{"formula": "TaB₂ (tantalum boride)", "sg": "#191", "case": "W diffusion via vacancies, on the Ta sublattice, in a pair with one Ta vacancy", "xc": "RPBE on r²SCAN geometries", "remark": "not checked against measurements", "solute–vacancy binding energy (positive = attractive) [eV]": 0.12}